Computed values

compound; system; functional; remark; result
BCl3 on the bare ruthenium (0001) surface; not dissociated, surface concentration 0.99E14 cm-2; vdW-DF2; "the same calculation in r2SCAN+rVV10 missed its lab check; at best metastable, as a reacted form is lower in r2SCAN+rVV10"; E_ads (negative for stable adsorption) -0.63 eV
Ti at an Ta site in a-Ta50Si20N30; averaged over sites; r2SCAN; "not checked against measurements; a learned potential made the glass"; E_sub with μ_Ti and μ_Ta set to the bulk elements -0.78 eV
AbA BcB CaC AbA homostructure of 4 MoSe2 monolayers; stacking written from the bottom layer up, anion sites capitalized, field-effect doping with two symmetric gates, 300 K electronic temperature, no relaxation upon doping; rev-vdW-DF2 with spin-orbit coupling; "not checked against measurements; rough if the carriers fill a light pocket"; "electron chemical potential referenced to the valence band maximum (VBM) at a hole density p2D = 3×10¹³ cm⁻² -55 meV; electron chemical potential referenced to the valence band maximum (VBM) at a hole density p2D = 1×10¹³ cm⁻² -9 meV; electron chemical potential referenced to the valence band maximum (VBM) at a hole density p2D = 0.3×10¹³ cm⁻² 31 meV; Fermi level relative to the conduction band minimum at an electron density of 0.3×10¹³ cm⁻² -62 meV; Fermi level relative to the conduction band minimum at an electron density of 1×10¹³ cm⁻² -28 meV; Fermi level relative to the conduction band minimum at an electron density of 3×10¹³ cm⁻² 7 meV"
gas-phase reaction Ti(MeCp)H3 → Ti(MeCp)H2 + H; -; a collision-limit estimate on PBE0-D3(BJ); not checked against measurements; "upper-bound log10 k(p→∞) at 200 °C, with k in s⁻¹ -7.5; upper-bound log10 k(p→∞) at 300 °C, with k in s⁻¹ -3.1; upper-bound log10 k(p→∞) at 400 °C, with k in s⁻¹ 0.0"